Simulation summary

A surface P atom (bonded to 3 In, and to O of the adsorbate; 0.2 Å below the adsorbate-free surface's top heavy atom; one of 2 alike) beside intact adsorbed RuO4 on pristine InP(110) (adsorbate coverage of 0.68 per nm²) was studied in r2SCAN on r2SCAN+rVV10 geometries (remark: partly dissociated, with a bond stretched by over 18%; at best metastable, as a reacted form is lower), where its Bader charge of P (ground state) equals 0.40 e and its Bader charge of P (with the core hole, counting its charge) equals 0.20 e.
Within r²SCAN, diffusion of interstitial phosphorus in tetragonal WSi2 (I4/mmm) (phosphorus kicking out lattice Si, highest saddle for diffusion in the [001] direction, P next to 2 Si and 2 W) is found to have a Bader charge of P of -1.35 e and a Bader volume of P of 14.8 Å³.